cubic Mg₄TeS₃ in P-43m, No. 215 by r2SCAN => average electron effective mass 0.33 m₀
tetragonal LiBa₄CuC₂O₁₀ in I-42m, No. 121, +0.75% uniaxial strain along [100] by GLLB-SC => calculated energy gap 2.3 eV
cubic Pd₃In in Pm-3m, No. 221, -1.6% uniaxial strain along [110] by PBEsol => calculated energy gap 0.0 eV
orthorhombic Hg₃ZnSe₂Te₂ in Amm2, No. 38, on the lattice of Cd3ZnSe2Te2 by HSE06 => calculated E_g (direct) 0.237 eV
orthorhombic HfTi₂Ga in Pmmm, No. 47 by PBEsol+DMFT => largest long-lived d-shell local moment in the paramagnetic state 0.202 μB, largest instantaneous d-shell magnetic moment 1.645 μB, mass enhancement m*/m 1.148
WNi4 in I4/m, +1% uniaxial strain along [100] by CHGNet 0.3.0 (machine-learned potential) => minimum optical phonon frequency ω_min at the Γ point (imaginary modes negative) 110.6 cm^-1
trigonal GaAlSeS in P3m1, No. 156 by r2SCAN+D3(BJ) => frequency of the highest optical mode at Γ in the computed cell 437.9 cm^-1
rhombohedral Sn₄Se₇S in R3m, No. 160 by HSE06 => ΔE_f -0.4 eV per atom
tetragonal Ta₅Cr in P4/mmm, No. 123 by r2SCAN => ρ 15.63 g/cm3, mean NN distance 2.771 Å, a-axis length 3.208 Å, c-axis lattice parameter 9.879 Å, mean bond length between the Cr site and its 8 nearest neighbours 2.711 Å
orthorhombic Li₅NBr₂ in Immm, No. 71, +3.38% shear strain between [010] and [100] by r2SCAN => minimum optical phonon frequency ω_min at the Γ point (imaginary modes negative) 78.87 cm^-1
tetragonal PbSiGe₆ in I-4, No. 82 by GFN1-xTB (tight binding) (remark: without LO-TO splitting) => highest-frequency Γ mode without LO–TO splitting 282 cm^-1
trigonal Sc₂InGaO₆ in P-3m1, No. 164, at 3 GPa by HSE06 => calculated E_g (direct) 3.910 eV
tetragonal TaCu₂ in I4/mmm, No. 139 by HSE06 => ΔE_f 0.2 eV per atom
orthorhombic SrAlGaTe₄ in I222, No. 23 by r2SCAN => average electronic part of the relative permittivity 7.133, directionally averaged long-wavelength refractive index 2.671
tetragonal SrRhSn in P4/nmm, No. 129 by PBEsol+DMFT => calculated energy gap 0.0 eV
rhombohedral CaVO₂ in R-3m, No. 166 by PBEsol (remark: not the ground state) => ΔE_f -2.3 eV per atom
NaGdSe2 in R-3m, -2.4% biaxial strain in the (0001) plane by PBEsol0 (remark: without LO-TO splitting) => highest-frequency Γ mode without LO–TO splitting 199 cm^-1
Hf2SnSTe5 in Cm by rVV10 => mean nearest-neighbour (NN) distance of tellurium for a coordination number of 3 2.983 Å
KRbTl2O2 in Cm, -1.6% biaxial strain in the (010) plane by r2SCAN+D3(BJ) => minimum optical phonon frequency ω_min at the Γ point (imaginary modes negative) 54.10 cm^-1, average electronic part of the relative permittivity 4.672, directionally averaged long-wavelength refractive index 2.162
tetragonal Cs₂AgCl₇ in I4/mmm, No. 139 by r2SCAN (remark: without LO-TO splitting) => highest-frequency Γ mode without LO–TO splitting 351 cm^-1
tetragonal CaMgSbH in P4/nmm, No. 129 by HSE06 => ΔE_f -0.7 eV per atom
MgGa2O4 in Cmcm by r2SCAN => total (electronic + ionic) dielectric constant 29; vs measured: MgGa2O4 (spinel, Fd-3m): static permittivity 9.3 (maximum value among ceramics)
Nb4Ir4Ga2BiSb in I-4 by mBEEF => ΔE_f -0.6 eV per atom
tetragonal CuRh₂Zn in I-4m2, No. 119 by r2SCAN => V/N 13 Å³ per atom